First-principles data

DFT (r2SCAN) run on wurtzite Ga₀.₇₅Sc₀.₂₅N with 4.17% In on the cation sublattice, zero stress, one Ga₃₄Sc₁₂In₂N₄₈ SQS supercell, coherent switching path through the planar layered-hexagonal structure (remark: the same calculation in r2SCAN+rVV10 missed its lab check; real films switch at far lower fields) finished: intrinsic coercive field from the path's steepest slope (forward) = 26.2 MV/cm, intrinsic coercive field from the path's steepest slope (backward) = 26.0 MV/cm
DFT-PBEsol run on polar orthorhombic (Pca21) HfO₂ with Nb on 12.5% of the cation sites and N on 6.25% of the anion sites, fully relaxed, one Hf₂₈Nb₄O₆₀N₄ SQS, uniform switching through the tetragonal P4_2/nmc structure (remark: the same calculation in r2SCAN+rVV10 missed its lab check; the tetragonal structure is distorted; real films switch at far lower fields) finished: intrinsic coercive field from the path's steepest slope (forward) = 16.2 MV/cm, intrinsic coercive field from the path's steepest slope (backward) = 16.3 MV/cm
DFT-PBEsol run on polar orthorhombic (Pca21) ZrO₂ with Ti on 6.25% of the cation sites, +1% biaxially strained (111) film, disorder represented by a single Zr₃₀Ti₂O₆₄ SQS, concerted polarization flip, polar and spacer layers exchanging roles (remark: the same calculation in r2SCAN+rVV10 missed its lab check; real films switch at far lower fields) finished: intrinsic coercive field from the path's steepest slope (forward) = 8.8 MV/cm, intrinsic coercive field from the path's steepest slope (backward) = 8.5 MV/cm
DFT-PBEsol run on polar orthorhombic (Pca21) HfO₂ with Nb on 6.25% of the cation sites and N on 3.12% of the anion sites, no applied stress, one quasirandom Hf₃₀Nb₂O₆₂N₂ supercell, single-domain homogeneous reversal, Pbcm-mediated, O crossing from one side of the cation planes to the other (remark: the same calculation in r2SCAN+rVV10 missed its lab check; real films switch at far lower fields) finished: intrinsic coercive field from the path's steepest slope (forward) = 17.7 MV/cm, intrinsic coercive field from the path's steepest slope (backward) = 17.7 MV/cm
r²SCAN+rVV10 run on Hf₀.₅Zr₀.₅O₂:(Gd,Ta) in the polar Pca2₁ phase, on 6.25% and 6.25% of cation sites respectively, fully relaxed, one Hf₁₄Zr₁₄Gd₂Ta₂O₆₄ SQS, uniform switching through the tetragonal P4_2/nmc structure (remark: this method missed its lab check; probably an upper bound; real films switch at far lower fields) finished: intrinsic coercive field from the path's steepest slope (forward) = 13.0 MV/cm, intrinsic coercive field from the path's steepest slope (backward) = 11.7 MV/cm
DFT (LDA) run on wurtzite Al₀.₆₇Sc₀.₃₃N with 16.7% Ga on the cation sublattice, (0001) film, -2% biaxial strain, Al₂₄Sc₁₆Ga₈N₄₈ SQS cell, homogeneous polarization switching via the h-BN-like structure (remark: the same calculation in r2SCAN+rVV10 missed its lab check; real films switch at far lower fields) finished: intrinsic coercive field from the path's steepest slope (forward) = 29.9 MV/cm, intrinsic coercive field from the path's steepest slope (backward) = 30.1 MV/cm
r²SCAN+rVV10 run on ZrO₂:(La,Nb) in the polar Pca2₁ phase, on 6.25% and 6.25% of cation sites respectively, fully relaxed, one Zr₂₈La₂Nb₂O₆₄ SQS, uniform switching through the tetragonal P4_2/nmc structure (remark: this method missed its lab check; probably an upper bound; real films switch at far lower fields) finished: intrinsic coercive field from the path's steepest slope (forward) = 7.0 MV/cm, intrinsic coercive field from the path's steepest slope (backward) = 7.7 MV/cm
DFT-PBEsol run on aluminum-doped ZrO₂ in the polar Pca2_1 phase, Al on 6.25% of cation sites with compensating V_O on 1.56% of O sites, no applied stress, one quasirandom Zr₃₀Al₂O₆₃ supercell, single-domain homogeneous reversal, Pbcm-mediated, O crossing from one side of the cation planes to the other (remark: the same calculation in r2SCAN+rVV10 missed its lab check; real films switch at far lower fields) finished: intrinsic coercive field from the path's steepest slope (forward) = 16.0 MV/cm, intrinsic coercive field from the path's steepest slope (backward) = 13.1 MV/cm
DFT (r2SCAN) run on polar orthorhombic (Pca21) Hf₀.₅Zr₀.₅O₂ with Si on 6.25% of the cation sites, -2% biaxially strained (111) film, disorder represented by a single Hf₁₅Zr₁₅Si₂O₆₄ SQS, concerted polarization flip, polar and spacer layers exchanging roles (remark: the same calculation in r2SCAN+rVV10 missed its lab check; real films switch at far lower fields) finished: intrinsic coercive field from the path's steepest slope (forward) = 11.5 MV/cm, intrinsic coercive field from the path's steepest slope (backward) = 9.6 MV/cm
DFT (r2SCAN) run on polar orthorhombic (Pca21) Hf0.5Zr0.5O2 with La on 6.25% of the cation sites and compensating vacancies on 1.56% of the O sites, (001) film at -2% biaxial strain, one quasi-random Hf15Zr15La2O63 cell, uniform polarization reversal through the tetragonal structure (remark: the same calculation in r2SCAN+rVV10 missed its lab check; the tetragonal structure is distorted; real films switch at far lower fields) finished: intrinsic coercive field from the path's steepest slope (forward) = 17.2 MV/cm, intrinsic coercive field from the path's steepest slope (backward) = 8.8 MV/cm
r²SCAN+rVV10 run on HfO₂:(Sc,Ta) in the polar Pca2₁ phase, on 6.25% and 6.25% of cation sites respectively, no applied stress, one quasirandom Hf₂₈Sc₂Ta₂O₆₄ supercell, single-domain homogeneous reversal, Pbcm-mediated, O crossing from one side of the cation planes to the other (remark: this method missed its lab check; real films switch at far lower fields) finished: intrinsic coercive field from the path's steepest slope (forward) = 17.4 MV/cm, intrinsic coercive field from the path's steepest slope (backward) = 17.4 MV/cm
DFT (r2SCAN) run on Gd,Ce-codoped polar orthorhombic (Pca2_1) HfO₂ with Gd on 6.25% and Ce on 3.12% of the cation sites and compensating vacancies on 1.56% of the O sites, σ = 0, one Hf₂₉Gd₂CeO₆₃ SQS supercell, coherent polarization reversal with polar/spacer layer exchange (remark: the same calculation in r2SCAN+rVV10 missed its lab check; another path to the same state is lower; real films switch at far lower fields) finished: intrinsic coercive field from the path's steepest slope (forward) = 12.3 MV/cm, intrinsic coercive field from the path's steepest slope (backward) = 9.6 MV/cm
DFT (r2SCAN) run on polar orthorhombic (Pca21) Hf₀.₅Zr₀.₅O₂ with Ti on 6.25% of the cation sites, -3% biaxially strained (001) film, disorder represented by a single Hf₁₅Zr₁₅Ti₂O₆₄ SQS, concerted polarization flip via Pbcm as the oxygens pass between cations from one side of their plane to the other (remark: the same calculation in r2SCAN+rVV10 missed its lab check; real films switch at far lower fields) finished: intrinsic coercive field from the path's steepest slope (forward) = 16.1 MV/cm, intrinsic coercive field from the path's steepest slope (backward) = 15.8 MV/cm
DFT-PBEsol run on polar orthorhombic (Pca21) Hf₀.₅Zr₀.₅O₂ with Si on 6.25% of the cation sites, fully relaxed, one Hf₁₅Zr₁₅Si₂O₆₄ SQS, uniform switching through the tetragonal P4_2/nmc structure (remark: the same calculation in r2SCAN+rVV10 missed its lab check; the tetragonal structure is distorted; real films switch at far lower fields) finished: intrinsic coercive field from the path's steepest slope (forward) = 24.0 MV/cm, intrinsic coercive field from the path's steepest slope (backward) = 8.9 MV/cm
DFT (LDA) run on polar orthorhombic (Pca21) ZrO₂ with Ge on 9.38% of the cation sites, no applied stress, one quasirandom Zr₂₉Ge₃O₆₄ supercell, single-domain homogeneous reversal, Pbcm-mediated, O crossing from one side of the cation planes to the other (remark: the same calculation in r2SCAN+rVV10 missed its lab check; the polar phase is strongly distorted; real films switch at far lower fields) finished: intrinsic coercive field from the path's steepest slope (forward) = 16.9 MV/cm, intrinsic coercive field from the path's steepest slope (backward) = 17.5 MV/cm
r²SCAN+rVV10 run on HfO₂:(Sc,Nb) in the polar Pca2₁ phase, on 6.25% and 6.25% of cation sites respectively, σ = 0, one Hf₂₈Sc₂Nb₂O₆₄ SQS supercell, coherent polarization reversal with polar/spacer layer exchange (remark: this method missed its lab check; another path to the same state is lower; real films switch at far lower fields) finished: intrinsic coercive field from the path's steepest slope (forward) = 15.6 MV/cm, intrinsic coercive field from the path's steepest slope (backward) = 15.5 MV/cm
DFT (r2SCAN) run on AlN (wurtzite), Ca content 8.33% and Zr content 8.33% of cation sites, zero stress, one Al₄₀Ca₄Zr₄N₄₈ SQS supercell, coherent switching path through the planar layered-hexagonal structure (remark: the same calculation in r2SCAN+rVV10 missed its lab check; real films switch at far lower fields) finished: intrinsic coercive field from the path's steepest slope (forward) = 25.2 MV/cm, intrinsic coercive field from the path's steepest slope (backward) = 23.6 MV/cm
r²SCAN+rVV10 run on barium-doped HfO₂ in the polar Pca2_1 phase, Ba on 3.12% of cation sites with compensating V_O on 1.56% of O sites, σ = 0, one Hf₃₁BaO₆₃ SQS supercell, coherent polarization reversal with polar/spacer layer exchange (remark: this method missed its lab check; another path to the same state is lower; real films switch at far lower fields) finished: intrinsic coercive field from the path's steepest slope (forward) = 16.5 MV/cm, intrinsic coercive field from the path's steepest slope (backward) = 14.2 MV/cm
r²SCAN+rVV10 run on polar orthorhombic (Pca21) ZrO2 with Sc on 6.25% of the cation sites and compensating vacancies on 1.56% of the O sites, (111) film at +1% biaxial strain, one quasi-random Zr30Sc2O63 cell, uniform polarization reversal through the tetragonal structure (remark: this method missed its lab check; real films switch at far lower fields) finished: intrinsic coercive field from the path's steepest slope (forward) = 7.6 MV/cm, intrinsic coercive field from the path's steepest slope (backward) = 7.3 MV/cm
DFT (r2SCAN) run on wurtzite GaN with Zn on 6.25% of the cation sites and compensating vacancies on 2.08% of the N sites, zero stress, one Ga₄₅Zn₃N₄₇ SQS supercell, coherent switching path through the planar layered-hexagonal structure (remark: the same calculation in r2SCAN+rVV10 missed its lab check; real films switch at far lower fields) finished: intrinsic coercive field from the path's steepest slope (forward) = 41.8 MV/cm, intrinsic coercive field from the path's steepest slope (backward) = 41.8 MV/cm
DFT (r2SCAN) run on polar orthorhombic (Pca21) Hf₀.₅Zr₀.₅O₂ with Ge on 6.25% of the cation sites, +1% biaxially strained (111) film, disorder represented by a single Hf₁₅Zr₁₅Ge₂O₆₄ SQS, concerted polarization flip via Pbcm as the oxygens pass between cations from one side of their plane to the other (remark: the same calculation in r2SCAN+rVV10 missed its lab check; real films switch at far lower fields) finished: intrinsic coercive field from the path's steepest slope (forward) = 18.6 MV/cm, intrinsic coercive field from the path's steepest slope (backward) = 20.3 MV/cm
DFT (r2SCAN) run on ZrO₂:(Lu,Ta) in the polar Pca2₁ phase, on 6.25% and 6.25% of cation sites respectively, fully relaxed, one Zr₂₈Lu₂Ta₂O₆₄ SQS, uniform switching through the tetragonal P4_2/nmc structure (remark: the same calculation in r2SCAN+rVV10 missed its lab check; probably an upper bound; real films switch at far lower fields) finished: intrinsic coercive field from the path's steepest slope (forward) = 11.1 MV/cm, intrinsic coercive field from the path's steepest slope (backward) = 9.4 MV/cm
DFT-PBEsol run on polar orthorhombic (Pca21) Hf₀.₅Zr₀.₅O₂ with Ti on 25% of the cation sites, σ = 0, one Hf₁₂Zr₁₂Ti₈O₆₄ SQS supercell, coherent polarization reversal with polar/spacer layer exchange (remark: the same calculation in r2SCAN+rVV10 missed its lab check; real films switch at far lower fields) finished: intrinsic coercive field from the path's steepest slope (forward) = 4.6 MV/cm, intrinsic coercive field from the path's steepest slope (backward) = 7.5 MV/cm
DFT-PBEsol run on yttrium-doped ZrO₂ in the polar Pca2_1 phase, Y on 6.25% of cation sites with compensating V_O on 1.56% of O sites, 0% biaxially strained (111) film, disorder represented by a single Zr₃₀Y₂O₆₃ SQS, concerted polarization flip, polar and spacer layers exchanging roles (remark: the same calculation in r2SCAN+rVV10 missed its lab check; real films switch at far lower fields) finished: intrinsic coercive field from the path's steepest slope (forward) = 7.3 MV/cm, intrinsic coercive field from the path's steepest slope (backward) = 5.4 MV/cm